DFT results

| Compound | Symmetry | Case | Functional | Remark | Result |
|---|---|---|---|---|---|
| InY3O | Pm-3m, no. 221 | tin at the indium position (Sn_In), 1/8 substitution | SCAN | doubtful: it includes the strain energy of another functional's geometry | substitution energy 0.2 eV |
| TiNiSb | F-43m | (110) surface, 10.4 Å film | HISS | - | calculated E_g 0.0 eV |
| HgTeCl | P-1 | sheet, 4 layers | r2SCAN+D3(BJ) | - | harmonic mean of the directional hole effective masses 0.253 m₀ |
| HgCd2Te3 | C2, no. 5 | neutral mercury-on-tellurium antisite (Hg_Te) (3-fold site), 24-atom supercell, referenced to the pure elements | LDA | doubtful: it includes the strain energy of another functional's geometry | defect formation enthalpy ΔH_f 1.4 eV |
| LaRu2In2B | P4/mmm | Ga substituting for B, 1 in 4 | PBEsol | - | electronic density of states near the Fermi level (within about 0.4 eV) 0.437 states/eV per atom |
| ErAl3B4O12 | R32 | neutral B vacancy (site 2 of 2), 40-atom cell, from the pure elements | MACE-MPA-0 (machine-learned potential) | - | defect formation enthalpy ΔH_f 10.4 eV |
| MgSr2TeO6 | C2/m, no. 12 | chlorine at the oxygen position (Cl_O) (5-fold site), 1/24 substitution | HSE06 | - | substitution energy 4.1 eV |
| CrV3Zr2 | R-3m, no. 166 | tantalum at the vanadium position (Ta_V), 1/12 substitution | PET-OMAD-S (machine-learned potential) | - | substitution energy 0.1 eV |
| AlV3 (010) | Cmmm, no. 65 | thickness t = 6.4 Å | HSE06 | - | work function 4.8 eV |
| ZnBa2NAs | P2_1/m, no. 11 | - | PET-MAD-S 1.6 (machine-learned potential) | - | Hill-averaged shear modulus G_H 25.66 GPa; VRH Young's modulus 65.00 GPa; Voigt-Reuss-Hill Poisson ratio ν_VRH 0.267; longitudinal wave speed c_L in a polycrystal 3.836 km/s; polycrystalline transverse sound velocity 2.164 km/s; Debye temperature (elastic) 241.9 K |
| Pd2Si (100) | P4/nmm, no. 129 | thickness t = 3.7 Å | LDA | doubtful: it includes the strain energy of another functional's geometry | surface energy 1.7 J m⁻² |
| SnHgLa4Mg2 | Pmmm, no. 47 | - | HSE06 | - | Debye temperature (elastic) 208.8 K |
| BiLaO2Se (010) | P2_1/m, no. 11 | thickness t = 8.1 Å | PBEsol+D3 | - | VBM depth below vacuum 4.2 eV |
| ZrBr2I2 | C2/c | - | rev-vdW-DF2 | - | V/N 36 Å³/atom |
| ordered Hf0.5Ti0.5S2 (100) | P2_1, no. 4 | thickness t = 11.6 Å | BLYP | - | calculated lowest direct band-gap energy E_dir 0.597 eV |
| GaZn2AgS4 | - | (100) slab, thickness ≈ 11 Å, indexed as {110} in the underlying tetragonal cell, Te substituted for the outermost S | HSE06 | - | EA 4.0 eV |